Simulation summary

rev-vdW-DF2 gives CH3CHC(O)CHC(a) → CH3CC(O)CHC(a) + H(a) on the Ru(0001) facet a C-H bond length in the transition state (breaking bond) of 1.68 Å, a magnitude of the TS imaginary frequency with the slab atoms held fixed of 784 cm-1, a net adsorbate charge at the transition state from Bader analysis of -1.12 e and a ZPE difference between transition state and initial state of -0.17 eV.
rev-vdW-DF2 predicts that the reaction CH3CCCCH3* + O* → CH3CCCCH2* + OH* on the Mo(110) surface has a C-H bond length in the transition state (breaking bond) of 1.57 Å, a hydrogen-oxygen distance in the activated complex (bond being formed) of 1.20 Å, a magnitude of the TS imaginary frequency with the slab atoms held fixed of 1301 cm-1, a net adsorbate charge at the transition state from Bader analysis of -2.48 e and a ZPE difference between transition state and initial state of -0.14 eV.